## SiO$_{2}$(101) surface (α-cristobalite) bearing 4.9 OH/nm² as single silanols, reaction O-MoCl3(OH)* + H2O → O-MoCl2(OH)2* + HCl (co-reactant's ligand exchange; following O-H* + MoCl5 → O-MoCl4* + HCl and then O-MoCl4* + H2O → O-MoCl3(OH)* + HCl; the grafted Mo is bonded to one O of the surface), 1.63 nm² supercell
transition-state theory on rev-vdW-DF2//r²SCAN+rVV10 results
remark: r2SCAN+rVV10 missed its lab check on barriers; the products lie above the transition state
log10 of the surface reaction rate constant in s⁻¹, starting from the adsorbed state, at 400 °C: 6.6

## polar orthorhombic (Pca21) ZrO2 with N on 3.12% of the anion sites and H on 3.12% of the anion sites, fully relaxed Zr$_{32}$O$_{60}$N$_{2}$H$_{2}$ supercell
hybrid DFT (HSE06) results
average low-frequency dielectric constant at constant strain: 24.6
κ along the long axis a (static, fixed strain): 21.1
κ along b (static, fixed strain): 25.4
static dielectric tensor component ε$_{33}$ at fixed strain, with 3 along the polar axis c: 27.2

## polar orthorhombic (Pca21) Hf0.5Zr0.5O2 with Ga on 6.25% of the cation sites and compensating vacancies on 1.56% of the O sites, stress-free, one quasi-random Hf15Zr15Ga2O63 cell
hybrid DFT (HSE06) results
remark: not checked against measurements
theoretical bandgap (counting any defect levels): 5.2 eV

## Si(111), with one F on each top Si atom, etch step (*Si)3SiF + H2O(g) + H2O(g) → (*Si)3Si(OH) + HF(g) + H2O(g) (H2O replacing F, with a second H2O as the proton's relay), 1.15 nm² cell
r²SCAN+rVV10 results
r(Si–O) for the newly formed bond, product: 1.64 Å

## amorphous InGaZnO4 of low density (5.53 g/cm³), In atom (bonded to 5 O; 3.90 Å from the defect) at interstitial H (charge -1; as H on metal; nearest metals In at 1.9 Å, In at 2.0 Å, Zn at 2.2 Å, Ga at 3.2 Å and Zn at 3.3 Å)
LAK on r²SCAN geometries results
remark: such values missed their lab check, which had only other elements; a learned potential made the glass; usually not the lowest form at this charge
C_Q (e²qQ/h) of ¹¹⁵In: -194 MHz

## clean Ru(0001), reaction Hf(NEtMe)4 → C12H31HfN4* + H* (by C-H scission; Hf(NEtMe)4 = tetrakis(ethylmethylamido)hafnium) at a full inhibitor layer of (dimethylamino)trimethylsilane (bound by SiMe3(NMe2) → SiC5H14N* + ½ H2; 1.9 per nm²), surface cell area 1.57 nm²
r²SCAN+rVV10 results
remark: an unconfirmed saddle; the inhibitors move aside, over an unknown barrier
reacting C···H separation at the transition state: 1.53 Å
reacting H···Ru separation at the transition state: 3.22 Å
reacting C···Ru separation at the transition state: 2.28 Å

## gas-phase reaction between GeH$_{4}$ and SiH$_{2}$ yielding the insertion product GeH$_{3}$SiH$_{3}$
ωB97X-D3(BJ) results
ΔS$_{rxn}$ at 298 K and 1 bar: -133.8 J/(mol K)
zero-point energy correction to the reaction enthalpy: 16.6 kJ mol⁻¹

## aqueous conversion of [Ni(OH)2(H2O)4] (octahedral, triplet) to [Ni(OH)2(H2O)3] (square pyramidal, triplet), H₂O(l) used to balance the equation
ωB97M-V/SMD//B3LYP-D4 with no outer waters results
remark: not checked against measurements
change in standard Gibbs free energy at 25 °C: 0.1 kJ mol⁻¹

## gaseous GeMe2I2, name: diiododimethylgermane
binary-encounter-Bethe (BEB) theory on Hartree-Fock orbitals with an ωB97M-V threshold results
remark: not checked against measurements
peak electron-impact TICS: 19.3 Å²
electron energy E$_{max}$ at peak ionization cross section: 60 eV

## amorphous indium gallium zinc oxide with an atomic ratio of In:Ga:Zn = 10:1:1, O atom (bonded to 3 In; 3.31 Å from the defect) at an O vacancy (charge +2; the missing O was bonded to 4 In; nearest metals In at 2.2 Å, In at 2.5 Å, In at 2.6 Å, In at 2.6 Å and In at 3.7 Å)
LAK on r²SCAN geometries results
remark: such values missed their lab check; a learned potential made the glass
¹⁷O QCC (C_Q): 4.98 MHz

## formation of the SnFCl⁺/F⁻ ion pair in electron collisions with free SnF$_{2}$Cl molecules
ωB97M-V//ωB97X-D3(BJ) results
remark: not checked against measurements
thermochemical threshold at 0 K: 9.83 eV

## the first transition state in the aqueous cleavage of the Si-Si bond of SiH2(OH)-Si(OH)3 (a cluster model of silicon) by OH⁻, 3 further explicit waters, etchant at 1 mol/L, associative path; at this point: Si-O forms and 2 H transfers
ωB97M-V/SMD//B3LYP-D4 results
Wiberg bond index of the Si–Si bond to the leaving group: 0.85
IAO net charge q(Si) of the central atom: 0.72 e
leaving-silicon IAO charge: 1.51 e
Wiberg bond index of the forming Si–O bond: 0.09

## aqueous cleavage of the Si-Si bond of Si(OH)-Si under the dimer of a nine-atom cage cut from Si(100) and capped with H (a cluster model of silicon) by water, direct reaction in pure water with 3 more waters included explicitly, no intermediate adduct
ωB97M-V/SMD//B3LYP-D4 results
remark: this method missed its lab check
electronic energy change on forming the reactant complex from the isolated reactants: -36.4 kJ mol⁻¹
electronic energy of the first transition state relative to the separated reactants (Si-O forms, Si-Si breaks and H transfer): 40.8 kJ/mol
electronic energy of intermediate IM (target bond cleaved, entering group bonded to the central atom) measured from the separated-reactant limit: 32.2 kJ mol⁻¹
ΔE$_{elec}$ of transition state TS2 (2-fold H transfer) vs. separated reactants: 51.0 kJ mol⁻¹
ΔE$_{elec}$ of the product complex vs. separated reactants: -116.4 kJ mol⁻¹

## monoclinic hafnium oxide (space group P2$_{1}$/c), lanthanum-vacancy pair (LaHf–VO), charge +2, spin 1/2, on the O site with 3 Hf at a mean 2.08 Å, about C1 symmetry, nucleus: La with 8 O at 2.22 to 3.26 Å, part of the defect, 3.26 Å from the atom with the most spin
r²SCAN on HSE06 geometries results
remark: the isotropic part lacks core polarization
¹³⁹La isotropic hyperfine coupling constant: -8.52 MHz
lanthanum-139 axial hyperfine parameter b (with A∥ = a + 2b): 1.24 MHz

## amorphous In-Zn oxide (In:Zn = 2:1), O atom (bonded to 3 In and 1 Zn; 2.93 Å from the defect) at an O vacancy (charge 0; the missing O was bonded to 3 In; nearest metals In at 1.4 Å, In at 2.1 Å, In at 2.4 Å, In at 3.3 Å and In at 3.3 Å)
LAK on r²SCAN geometries results
remark: such values missed their lab check; a learned potential made the glass
¹⁷O QCC (C_Q): -2.40 MHz

## 4H-silicon carbide, magnesium-for-silicon substitution (MgSi), 4H polytype, quasicubic silicon site, -2 charge state, defect density 1 × 10²⁰ cm⁻³, without phonon-electron scattering
r²SCAN + T-matrix and Boltzmann transport results
remark: this method missed its lab check on dopants that give free carriers
mean rate of pure mass-difference scattering of phonons by defects at 2 THz: 0.0013 ns⁻¹
mean rate of pure mass-difference scattering of phonons by defects at 3 THz: 0.0067 ns⁻¹
mean rate of pure mass-difference scattering of phonons by defects at 4 THz: 0.022 ns⁻¹
mean rate of pure mass-difference scattering of phonons by defects at 6 THz: 0.13 ns⁻¹
mean rate of pure mass-difference scattering of phonons by defects at 8 THz: 0.74 ns⁻¹
mean rate of pure mass-difference scattering of phonons by defects at 12 THz: 4.2 ns⁻¹